Simulation summary

According to r2SCAN+rVV10, Rb2Pb3Cl8 (C2/m) has a conduction-band density-of-states effective mass of 0.74 m_0, an effective density of states in the conduction band at 300 K of 1.6e+19 cm⁻³, an energy separation to the next conduction band of 0.83 eV, a hole mass of 6.9 m_0, a density of states effective mass of holes of 8.5 m_0 and an effective density of states in the valence band at 300 K of 6.2e+20 cm⁻³.
According to r2SCAN+rVV10, ordered PbSe0.2S0.8 (I4/mmm) has a conduction-band density-of-states effective mass of 0.44 m_0, an effective density of states in the conduction band at 300 K of 7.3e+18 cm⁻³, an energy separation to the next conduction band of 0.19 eV, a hole mass of 0.17 m_0, a density of states effective mass of holes of 0.42 m_0 and an effective density of states in the valence band at 300 K of 6.8e+18 cm⁻³.